## dialuminum triselenide (Cc), vacant Se site (VSe), 4a site (0.14, 0.42, 0.36), most favorable growth conditions for the defect
r²SCAN+rVV10 with HSE06 band edges results
defect formation enthalpy with the Fermi energy at midgap: 0.83 eV

## (001)-oriented Cu2UO2(PO4)2 surface (C2/m), terminated by a half-occupied layer of Cu, with O beneath, from the bulk band edges
r2SCAN results
E_vac − E_VBM: 7.31 eV

## 2H-aluminium nitride, S–N defect pair (S_N–N_i)
r2SCAN results
remark: S_N–N_i(+4) has rearranged away from the named sites; S_N–N_i(+4) may not be converged
binding energy ((S_N-N_i)^•••• formed from S_N^• + N_i^•••, positive means attraction): -0.77 eV

## (001)-oriented GdFeO3-type monostrontium ruthenate surface, terminated by 2 O, with O beneath
r2SCAN results
direction-averaged surface stress (tensile positive): -0.1 N/m

## Cu2Cd0.75Mn0.25GeS4 (Pmn21), random alloy
r2SCAN results
average Cd–S bond length: 2.54 angstrom
average Mn–S bond length: 2.44 angstrom

## AgCuBr2 (Cm)
HSE06 results
calculated band gap energy E_g of the free-standing monolayer: 2.90 eV

## CuHg2AlSe4 (I-4), self-trapped hole
r²SCAN+rVV10 results
remark: no self-trapped carrier was found
polaron self-trapping energy: 0.00 eV

## tetragonal bismuth(III) oxychloride (P4/nmm), Cl-site Se (SeCl)
r²SCAN+rVV10 with HSE06 band edges results
PL FWHM (300 K, electron capture, initial charge 0): 0.46 eV

## (21-30)-oriented β-cuprous thiocyanate surface (P63mc), CuSCN-terminated, with CuSCN beneath, from the bulk band edges
r2SCAN results
electron affinity (EA): 2.72 eV

## Rb2CuTaSe4 (Fddd), Cu antisite on the Ta site (CuTa), under the most favorable growth conditions for the defect
r²SCAN+rVV10 with HSE06 band edges results
charge-state -4 formation energy (E_F at the VB maximum): 11.79 eV

## Ge3O4 (P42/mbc), self-trapped hole
r2SCAN results
polaron self-trapping energy: 0.28 eV
energy level above the valence band maximum: 1.38 eV
distortion energy E_dist: 1.10 eV

## AgCd (Pm-3m), neutral vacant Ag site (VAg), Ag-rich chemical potentials
r2SCAN results
ΔE_f: 0.28 eV